DFT results

Crystal; Symmetry; System; Functional; Remark; Result
tetragonal Ti4WRu3; P4/mmm, #123; -; PBEsol; -; cell volume per atom 14.5 Å³ per atom
trigonal CsCaSbCl6(11-20) slab; P312, #149; 3.5 Å thick film; r²SCAN+SOC; doubtful: it includes the strain energy of another functional's geometry; γ_surf 0.22 J/m^2
orthorhombic ordered InP0.5As0.5; Pca21, #29; -; PET-OMAD-S (machine-learned potential); -; Debye characteristic temperature from elastic data 264.6 K
ilmenite-type ZnSiO3(11-20) slab; -; 7.1 Å thick film; r²SCAN+D3(BJ)-ATM; -; electron affinity 3.73 eV
rhombohedral Y8GaSe4S3; R-3m, #166; -; r2SCAN; -; electronic DOS in a window of about ±0.4 eV centered on the Fermi energy 0.342 states/eV per atom
tetragonal Ti3FeIr2(101) slab; P4/mmm, #123; 5.6 Å thick film; BLYP; -; E_vac − E_F 2.85 eV
CaLa4Ag5; P4/mmm; (110) surface, 7.8 Å film; r2SCAN; -; electronic DOS in a window of about ±0.2 eV centered on the Fermi energy 0.951 states/eV per atom
Hf6C3N2O; C2/m; (100) surface, 13.7 Å film; MS-B86bl; -; E_vac − E_F 2.27 eV